First-principles data

Task: estimate the transition-state theory on rev-vdW-DF2//r2SCAN+rVV10 (no better than guessing on published processes) result for the initial uptake of (cyclopentadienyl)trimethoxohafnium after the inhibitor bis(dimethylamino)dimethylsilane (100 Pa; a layer with a one-molecule gap in each cell wherever it stays) on clean Cu(111) surface versus an a-SiO2 surface with 4.1 OH groups per nm² (precursor pressure of 10 Pa) (remark: this method missed its lab check on sticking probabilities; first steps on ideal surfaces, not a film's selectivity; one patch of a glass that a learned potential made; the limits are for a further step that takes 1 s or no time; the slab has a lower form; this approach missed its lab check on selectivity; uptake on SiO2 is rough).
Answer: lower bound on the base-10 logarithm of the uptake rate on Cu(111) relative to SiO2 at 150 °C -3.0, lower bound on the base-10 logarithm of the uptake rate on Cu(111) relative to SiO2 at 250 °C -4.3, upper bound on log10 of the uptake-rate ratio, Cu(111) to SiO2, at 150 °C -1.8 and upper bound on log10 of the uptake-rate ratio, Cu(111) to SiO2, at 250 °C -1.2